Simulation summary

DD-PBE0 on HSE06 geometries run on monoclinic HfO₂ (P2₁/c), copper interstitial defect, charge 0, spin 1/2, about C1 symmetry, nucleus: Hf with 7 O at 2.08 to 2.26 Å and 1 Cu at 2.70 Å, 2.7 Å from the atom with the most spin (remark: hardly checked against measurements for such a metal; this charge is never the stable one; the orbital term is left out, and may be large; the isotropic part lacks core polarization) finished: isotropic ¹⁷⁷Hf hyperfine coupling a = -2.98 MHz, axial ¹⁷⁷Hf hyperfine coupling b (A∥ = a + 2b) = 4.02 MHz